DFT results

When AgBrCaI2 [C2, no. 5] is calculated with PBEsol, the effective mass of electrons is 0.26 m_0.
When AsIr2SbSe2 [P21, no. 4] is calculated with WC, the effective mass of electrons is 0.39 m_0.